First-principles data

crystal & case & functional & remark & result \\
\hline
HCN on the hydroxylated (0001) face of alpha-phase Al$_{2}$O$_{3}$ bearing 15.3 bridging OH nm⁻² & non-dissociative adsorption, θ = 0.73 nm⁻² & r2SCAN+rVV10 & not checked against measurements & adsorption energy (negative if bound) -0.42 eV \\
adsorbed PF$_{3}$ on Rh(211) & - & optB88-vdW//rev-vdW-DF2 & the same calculation in rev-vdW-DF2 missed its lab check & adsorption energy (negative if bound) -1.85 eV; formation energy (against HF(g), PH3(g) and H2(g)) -3.39 eV \\